| compound | symmetry | case | measured | functional | remark | result |
|---|---|---|---|---|---|---|
| Mo2 Nb1 O10 V1 | P4mm | point defect v_O[0] (next to 1 Nb), supercell of 28 atoms | - | r2SCAN | - | largest shift of a host atom 0.195 Å |
| Co1 La1 Sb2 | P4/nmm | - | - | HSE06 | - | net moment 0.49 μB per atom |
| CdHg2Zn2Te5 | I-4m2 | (100) surface, 8.9 Å film | - | vdW-DF3-opt2 | - | electron affinity 4.31 eV |
| Ba3 Mg1 Se8 Y3 | R3̄m | point defect Seᵢ[0], supercell of 30 atoms | - | HISS | - | density of states within about 0.4 eV of the Fermi level 0.221 states/eV per atom |
| MnFe7 | Cmmm | - | - | HSE12s | - | calculated band gap 0.00 eV |
| Fe5 Ga1(100) surface | C2/m | 3.4 Å thin film | - | PBEsol | doubtful | spin polarisation near the Fermi level -50.57 % |
| Pd1 Pt1 Sn4 | P4/mmm | point defect V_Sn[0], supercell of 24 atoms | - | HISS | - | density of states within about 0.4 eV of the Fermi level 0.321 states/eV per atom |
| Hf2 S2 Se1 Te1 | P1 | point defect P_S (site 2 of 4), substitution level 1/8 | - | r2SCAN+D3(BJ)-ATM | - | density of states within about 0.4 eV of the Fermi level 0.210 states/eV per atom |
| Rh1 Si1 V6 | Pm3̄ | point defect Ga_Si, substitution level 1/4 | - | HSE06 | - | substitution energy 0.90 eV |
| Ni1 Rh3 Zn4 | P4/mmm | point defect Au_Rh (8-fold site), substitution level 1/12 | - | PBEsol | doubtful | density of states within about 0.4 eV of the Fermi level 0.545 states/eV per atom |
| cesium bromide | P6₃/mmc | - | CsBr (CsCl type, Pm-3m): formation enthalpy -94.3 kcal/mol (298 K) | rMS-RPBEl | doubtful: it includes the strain energy of another functional's geometry | energy of formation -1.80 eV per atom |
| ZrNiAuAl | P-6m2 | neutral Zr vacancy (8-fold site), 32-atom cell | - | PBEsol | - | density of states within about 0.4 eV of the Fermi level 0.527 states/eV per atom |
| MoRh2Co | I4/mmm | (100) surface, 3.8 Å film | - | r2SCAN | - | net moment 0.48 μB per atom |
| Au2 Ba1 P4(100) surface | Fddd | 8.2 Å thin film | - | r2SCAN | - | calculated band gap 0.00 eV |
| Zn7S4Se3 | R3 | Cl substituting for Se, 1 in 6 | - | r2SCAN | - | lattice constant a 10.37 Å; lattice constant c 9.581 Å; mean distance from the doped site to its 4 nearest neighbours 2.579 Å; change in volume per atom 1.864 % |
| In1 Ta4(001) surface | I4/m | 3.5 Å thin film | - | WC | - | work function 3.69 eV |
| Br1 H1 I1 Y1 | R3m | point defect V_H[0], supercell of 28 atoms | - | optB88-vdW | - | calculated widest gap near the Fermi level 1.914 eV; calculated gap between filled and empty levels 0.530 eV |
| Ga1 Mg3 Pd1 | Pmmn | - | - | HSE06 | - | calculated band gap 0.00 eV |
| Bi1 Br1 Mn1 S2(100) surface | C2/m | 18.7 Å thin film | - | r2SCAN+rVV10 | not the ground state | electron affinity 3.92 eV |
| Al5 Nb1 Ni2 | I4/mmm | - | - | MACE-MPA-0 (machine-learned potential) | - | bulk modulus 150 GPa |
| Sc4BBr3Cl2 | P-1 | Se substituting for Br (site 1 of 2), 1 in 9 | - | PBEsol | - | substitution energy 0.30 eV |
| Mn2NiO8 | - | Tc substituting for Mn in a sheet, 1 in 6 | - | PBEsol | - | net spin moment of the cell 6 μB; largest spin moment on one atom 1.279 μB |
| Ga40 Ge1 Mo8 | R3̄ | point defect Bᵢ[0], 49-atom supercell, elemental reference states | - | MACE-MPA-0 (machine-learned potential) | - | defect formation energy 1.23 eV |
| Au1 Ga1 Se2(100) surface | Pna2₁ | 10.1 Å thin film | - | PBEsol | - | electron affinity 4.67 eV |
| As2 Cs2 In2 O1 | C2/m | point defect Te_As, substitution level 1/8 | - | r2SCAN | - | lattice constant a 13.19 Å; lattice constant b 4.524 Å; lattice constant c 8.505 Å; mean distance from the doped site to its 3 nearest neighbours 2.981 Å; change in volume per atom 2.607 % |
| Cu1 Nb1 Rh2 | P4/mmm | point defect Ni_Cu, substitution level 1/8 | - | r2SCAN | - | substitution energy -0.28 eV |
| Al1 Pt1 Ti1 W5 | Pmm2 | - | - | MACE-MPA-0 (machine-learned potential) | - | volume 15.7 Å³ per atom |
| Ir2 V1(001) surface | I4₁/amd | 5.8 Å thin film | - | v2-sregTM | - | net moment 0.04 μB per atom |
| Au1 Ba1 Mg2 | Cmcm | - | - | HSE06 | - | calculated band gap 0.00 eV |
| Au2 Cu1 Sn1 | R3m | point defect Pd_Au (10-fold site), substitution level 1/16 | - | r2SCAN | - | lattice constant a 4.358 Å; lattice constant c 13.71 Å; mean distance from the doped site to its 10 nearest neighbours 2.780 Å; change in volume per atom -0.725 % |
| Ca2 Pd1 | P6̄2m | - | - | r2SCAN | - | density of states within about 0.2 eV of the Fermi level 0.498 states/eV per atom |
| I4 Mn1 | P1̄ | point defect Fe_Mn, substitution level 1/6 | - | rVV10 | doubtful: the moment doesn't fit the electron count, so bands are partly filled on this k-mesh | calculated gap between filled and empty levels 0.000 eV |